- C₂₈H₃₀N₄O₁₄S₂ [#2]: r²SCAN+rVV10 electrons per atom (filled shells, N 2p) 3.2, band centre from the valence band top (filled shells, N 2p) -6.38 eV, electrons per atom (filled shells, S 3p) 1.5, band centre from the valence band top (filled shells, S 3p) -6.78 eV
- Pt₃Pd₂Y [#191]: DFT-r2SCAN states at the Fermi level 0.76 per eV per atom
- InNi₂Y₅ [#140]: DFT-r2SCAN energy of formation -0.37 eV per atom
- CuPdSrSbAs [#129]: DFT-r2SCAN interband ε2 (3 eV) 9.3, interband ε2 (5 eV) 7.9
- K2PbF6 [P-3m1]: DFT-r2SCAN bulk over shear modulus 2.03, longitudinal sound speed 3.30 km/s, transverse sound speed 1.80 km/s, mean sound speed 2.00 km/s, Debye temperature 237 K, minimum lattice thermal conductivity 0.61 W/(m K)
- MnCo₂O₆ [#64]: r²SCAN+U+rVV10 mean electron mass 2.50 electron masses
- C₁₁H₂₁O₂P [#2]: r²SCAN+rVV10 shear modulus 5.2 GPa, Young's modulus 13.4 GPa, Poisson ratio 0.29, density 1.24 g/cm³, hydrostatic bulk modulus 10.0 GPa, universal anisotropy index 1.3
- Sn₄Cu₂NbHf [#99]: DFT-r2SCAN resistivity times mean free path along worst axis 70.2 ×10⁻¹⁶ Ω m²